Task: estimate the GW (G₀W₀@PBE) result for zirconia (P4₂/nmc, no. 137) (at a pressure of 2 GPa).
Answer: theoretical direct gap Eg,dir 5.618 eV
As measured, ZrO2 (tetragonal, P42/nmc) has a smallest direct gap of 5.87 eV (film, nanostructure, 5 nm layers in Al2O3 nanolaminate, Al2O3 absorption subtracted, optical transmission and reflection).

Task: estimate the DFT-PBE result for ordered Zr₀.₅Ti₀.₅S₂ (P2₁2₁2, no. 18).
Answer: enthalpy of formation -1.3 eV/atom